At the DD-PBE0 on HSE06 geometries level, Cr substituting for Mg (Cr_Mg) in magnesium monoxide (charge +2, spin 1, about C2h symmetry, nucleus: O with 1 Cr at 1.98 Å and 5 Mg at 2.12 to 2.27 Å, 1.98 Å from the atom with the most spin, mean of 2 alike) shows a ¹⁷O A_iso of 0.19 MHz, a ¹⁷O anisotropic hfi parameter (A∥ − a)/2 of 2.78 MHz, an electric quadrupole interaction constant eQV_zz/h of O-17 of -3.37 MHz and a spin density integrated over the atom's Voronoi cell of 0.025 electrons.
At the PBEsol on HSE06 geometries level, W substituting for Hf paired with Si substituting for Hf (W_Hf–Si_Hf) in monoclinic hafnium dioxide (P21/c, #14) (charge 0, spin 1, about C1 symmetry, nucleus: O with 1 W at 2.05 Å and 2 Hf at 2.07 to 2.13 Å, 2.05 Å from the atom with the most spin) shows a ¹⁷O A_iso of 2.74 MHz, a ¹⁷O anisotropic hfi parameter (A∥ − a)/2 of 2.04 MHz, an electric quadrupole interaction constant eQV_zz/h of O-17 of -2.65 MHz and a spin density integrated over the atom's Voronoi cell of 0.064 electrons.
At the r²SCAN on HSE06 geometries level, Fe on Ga's site next to Hf on Ga's site in β-Ga2O3 (C2/m) (charge +1, spin 5/2, on the Ga site with 6 O at a mean 2.00 Å and the Ga site with 6 O at a mean 2.00 Å, about C1 symmetry, nucleus: O with 3 Ga at 1.87 to 2.09 Å and 1 Fe at 2.05 Å, 2.05 Å from the atom with the most spin) (remark: in a test radical the isotropic part was over 25% off the all-electron value) shows a ¹⁷O A_iso of -12.2 MHz and a ¹⁷O anisotropic hfi parameter (A∥ − a)/2 of -3.05 MHz.
According to DD-PBE0 on HSE06 geometries, Nb substituting for Zr paired with N substituting for O (Nb_Zr–N_O) in monoclinic zirconium oxide (P21/c, #14) (charge -1, spin 1/2, on the O site with 4 Zr at a mean 2.21 Å, about C1 symmetry, nucleus: O with 1 Nb at 2.03 Å and 2 Zr at 2.08 to 2.14 Å, 2.03 Å from the atom with the most spin) has a ¹⁷O A_iso of 3.59 MHz, a ¹⁷O anisotropic hfi parameter (A∥ − a)/2 of -3.24 MHz, an electric quadrupole interaction constant eQV_zz/h of O-17 of -1.48 MHz and a spin density integrated over the atom's Voronoi cell of 0.029 electrons.
According to r²SCAN on HSE06 geometries, Rh substituting for Zn (Rh_Zn) in zinc monoxide (charge +1, spin 1, about C3v symmetry, nucleus: O with 4 Zn at 1.96 to 1.98 Å, 4.97 Å from the atom with the most spin, mean of 6 alike) (remark: in a test radical the isotropic part was over 25% off the all-electron value) has a ¹⁷O A_iso of -2.04 MHz and a ¹⁷O anisotropic hfi parameter (A∥ − a)/2 of -0.58 MHz.
According to PBEsol on HSE06 geometries, Sc substituting for Al (Sc_Al) in alpha-aluminium oxide (R-3c, #167) (charge +1, spin 1/2, about C1 symmetry, nucleus: O with 3 Al at 1.85 to 1.95 Å and 1 Sc at 2.04 Å, 2.49 Å from the atom with the most spin) has a ¹⁷O A_iso of -4.81 MHz, a ¹⁷O anisotropic hfi parameter (A∥ − a)/2 of -11.0 MHz, an electric quadrupole interaction constant eQV_zz/h of O-17 of 1.53 MHz and a spin density integrated over the atom's Voronoi cell of 0.067 electrons.
At the HSE06 level, Tc substituting for Si (Tc_Si) in alpha-quartz silicon(IV) oxide (P3221, #154) (charge 0, spin 1/2, about C2 symmetry, nucleus: O with 2 Si at 1.61 Å, 3.95 Å from the atom with the most spin, mean of 2 alike) (remark: the ground state is unsure) shows a ¹⁷O A_iso of -0.43 MHz, a ¹⁷O anisotropic hfi parameter (A∥ − a)/2 of -0.35 MHz, an electric quadrupole interaction constant eQV_zz/h of O-17 of -5.38 MHz, an asymmetry of the EFG tensor of 0.25, a spin density integrated over the atom's Voronoi cell of 0.001 electrons and a PAW-sphere p spin population of the atom of 0.001 electrons.
At the DD-PBE0 on HSE06 geometries level, a vacancy of Ge next to interstitial H in α-quartz GeO2 (P3121) (charge 0, spin 1/2, about C1 symmetry, nucleus: O with 1 O at 1.45 Å and 1 Ge at 1.81 Å, part of the defect, 2.93 Å from the atom with the most spin) shows a ¹⁷O A_iso of -0.49 MHz, a ¹⁷O anisotropic hfi parameter (A∥ − a)/2 of -0.59 MHz, an electric quadrupole interaction constant eQV_zz/h of O-17 of -18.4 MHz and a spin density integrated over the atom's Voronoi cell of 0.001 electrons.
According to HSE06, the Y vacancy paired with Hf substituting for Y (V_Y–Hf_Y) in cubic yttrium(III) oxide (charge -1, spin 1/2, on the Y site with 6 O at a mean 2.28 Å and the Y site with 6 O at a mean 2.28 Å, about C1 symmetry, nucleus: O with 4 Y at 2.27 to 2.37 Å, 2.76 Å from the atom with the most spin) (remark: this charge is never the stable one) has a ¹⁷O A_iso of -6.18 MHz, a ¹⁷O anisotropic hfi parameter (A∥ − a)/2 of -7.52 MHz, an electric quadrupole interaction constant eQV_zz/h of O-17 of -0.56 MHz, an asymmetry of the EFG tensor of 0.56, a spin density integrated over the atom's Voronoi cell of 0.041 electrons and a PAW-sphere s spin population of the atom of 0.001 electrons.
According to r²SCAN on HSE06 geometries, a Si-on-Hf antisite defect paired with B substituting for Si (Si_Hf–B_Si) in hafnon (hafnium(IV) silicate) (charge -2, spin 1/2, about Cs symmetry, nucleus: O with 1 Si at 1.61 Å and 1 Hf at 2.10 Å, 2.37 Å from the atom with the most spin, mean of 2 alike) (remark: in a test radical the isotropic part was over 25% off the all-electron value) has a ¹⁷O A_iso of -88.4 MHz and a ¹⁷O anisotropic hfi parameter (A∥ − a)/2 of -6.05 MHz.
According to r²SCAN on HSE06 geometries, Pt substituting for Ti (Pt_Ti) in rutile (titanium(IV) oxide) (charge -1, spin 1/2, about D2h symmetry, nucleus: O with 2 Ti at 1.91 to 1.95 Å and 1 Pt at 2.02 Å, 2.02 Å from the atom with the most spin, mean of 4 alike) (remark: in a test radical the isotropic part was over 25% off the all-electron value) has a ¹⁷O A_iso of -12.2 MHz and a ¹⁷O anisotropic hfi parameter (A∥ − a)/2 of -0.96 MHz.
According to HSE06, Ga on In's site next to interstitial O in bixbyite In2O3 (Ia-3) (charge +1, spin 1/2, on the In site with 6 O at a mean 2.19 Å, about C1 symmetry, nucleus: O with 1 Ga at 1.96 Å and 3 In at 2.18 to 2.29 Å, 2.57 Å from the atom with the most spin) has a ¹⁷O A_iso of -5.35 MHz, a ¹⁷O anisotropic hfi parameter (A∥ − a)/2 of -4.61 MHz, a spin density integrated over the atom's Voronoi cell of 0.024 electrons, a PAW-sphere s spin population of the atom of 0.001 electrons and a PAW-sphere p spin population of the atom of 0.022 electrons.